DFT results

| Compound | Space group | System | Functional | Result |
|---|---|---|---|---|
| C15 TiCo2 | Fd-3m | Au substituting for Co, 1 in 16 | HSE06 | DOS within ~0.4 eV of E<sub>F</sub> 0.457 states/eV per atom; spin polarisation near the Fermi level -4.31 %; max. atomic spin moment m<sub>s</sub> 1.783 μ_B |
| LaMn<sub>7</sub>O<sub>12</sub> | No. 204 | Ge<sub>Mn</sub> (4-fold site), 1 out of 14 | vdW-DF-C09 | DOS within ~0.4 eV of E<sub>F</sub> 0.373 states/eV per atom; spin polarisation near the Fermi level -8.84 %; total spin magnetic moment of the cell 52.3 μ_B; max. atomic spin moment m<sub>s</sub> 3.834 μ_B |
| As<sub>2</sub>Ba<sub>5</sub> | No. 2 | neutral V<sub>Ba</sub> (4-fold site), 28-atom host supercell | HSE06 | DOS within ~0.4 eV of E<sub>F</sub> 0.708 states/eV per atom |
| L21 Co<sub>2</sub>GaMn | - | Al<sub>Ga</sub>, 1 out of 8 | PBEsol | DOS within ~0.4 eV of E<sub>F</sub> 0.703 states/eV per atom; spin polarisation near the Fermi level 60.43 %; total spin magnetic moment of the cell 32.55 μ_B; max. atomic spin moment m<sub>s</sub> 2.671 μ_B |
| WC-type ruthenium monoboride | - | Li<sub>Ru</sub>, 1 out of 18 | PBEsol | DOS within ~0.4 eV of E<sub>F</sub> 0.314 states/eV per atom |
| Ag<sub>4</sub>Cu | No. 139 | neutral Cu<sub>Ag</sub> (next to 8 Ag and 4 Cu), 25-atom host supercell | HSEsol | DOS within ~0.4 eV of E<sub>F</sub> 0.224 states/eV per atom |
| Al<sub>5</sub>PdZr | No. 123 | Pt<sub>Pd</sub>, 1 out of 4 | HSEsol | DOS within ~0.4 eV of E<sub>F</sub> 0.312 states/eV per atom |
| Cd<sub>2</sub>Ge<sub>2</sub>Sr | No. 139 | Ga<sub>Ge</sub>, 1 out of 10 | HSE06 | DOS within ~0.4 eV of E<sub>F</sub> 0.255 states/eV per atom |
| Al<sub>3</sub>NiY<sub>3</sub>Zn<sub>2</sub> | No. 189 | - | HSE06 | DOS within ~0.4 eV of E<sub>F</sub> 0.477 states/eV per atom |
| Sc2C | P-3m1 | Ta substituting for Sc, 1 in 18 | HISS | DOS within ~0.4 eV of E<sub>F</sub> 0.540 states/eV per atom |
| Au<sub>2</sub>Mg<sub>4</sub>Zn | No. 166 | neutral V<sub>Au</sub>, 28-atom host supercell | r²SCAN | DOS within ~0.4 eV of E<sub>F</sub> 0.312 states/eV per atom |
| Hf6PdIn2 | P-62m | - | LDA | DOS within ~0.4 eV of E<sub>F</sub> 1.001 states/eV per atom |
| CoCu<sub>3</sub>NiRu<sub>2</sub> | No. 44 | - | PBEsol | DOS within ~0.4 eV of E<sub>F</sub> 1.136 states/eV per atom; spin polarisation near the Fermi level -2.95 %; max. atomic spin moment m<sub>s</sub> 0.635 μ_B; alloy formation enthalpy from the Imm2 parent compounds CoNi<sub>3</sub>Cu<sub>3</sub> and CoRu<sub>3</sub>Cu<sub>3</sub> 32.26 meV/atom |
| GaOSc<sub>3</sub> | No. 194 | Sn<sub>Ga</sub>, 1 out of 6 | OFR2 | DOS within ~0.4 eV of E<sub>F</sub> 0.802 states/eV per atom |
| IrNb<sub>3</sub> | No. 223 | Al<sub>Nb</sub>, 1 out of 24 | PBEsol | DOS within ~0.4 eV of E<sub>F</sub> 0.730 states/eV per atom |
| LaPt4Zn | F-43m | - | r2SCAN+rVV10 | DOS within ~0.4 eV of E<sub>F</sub> 0.371 states/eV per atom |